Mo3WTe8 [P-6m2] | rev-vdW-DF2 | E_f -0.2 eV per atom
PbCa3 [Pm-3m], -1% (110) biaxial strain | WC (remark: doubtful: the average over energy may be far from the value at the Fermi level itself, and can even change the other way) | average DOS within approximately ±0.2 eV of the Fermi level 0.654 states/eV per atom | average Fermi velocity 1.771 10⁵ m/s
MoZrN2 [P-6m2], +3% shear, axes [1-100] and [11-20] | PBEsol | average DOS within approximately ±0.2 eV of the Fermi level 0.529 states/eV per atom | E(ε) − E(0) 4.410 meV atom⁻¹ | shear stress component 4.386 GPa
ZnCaCl4 [P2/m] | PBE+D3(BJ) | average volume per atom 24 Å^3/atom
Ge5SiN8 [R-3m], +3% (0001) biaxial strain | PBE | a 5.991 Å | lattice constant c 14.13 Å | mass per unit volume 5.710 g cm⁻³ | mean nearest-neighbour distance 1.954 Å | distance from nitrogen to the closest atom in its first coordination shell 1.889 Å | longest N–X distance (X = first-shell neighbor) 2.033 Å
Sn2GeSiO8 [Cmm2] | rigid-ion Morse (force field) | average volume per atom 10 Å^3/atom
ZnCd3Te2Se2 [Cmm2], [010] axis strained by +1.5%, remaining dimensions unchanged | revPBE+D3 | CBM effective mass 0.08 mₑ
Ni9Mg5P7 [P-6] | PBE | average volume per atom 13 Å^3/atom
TiW3SSe7 [P3m1] | PET-OMat-S (machine-learned potential) (remark: doubtful: it includes the strain energy of another functional's geometry) | E_f -0.7 eV per atom
GaTa2 [P63/mmc] | AM05 (remark: doubtful: it includes the strain energy of another functional's geometry) | E_f -0.1 eV per atom
InGaPBi [P3m1] | MACE-MPA-0 (machine-learned potential) | compression modulus 41 GPa
NbScO4 [P-4m2] | LDA | average volume per atom 10 Å^3/atom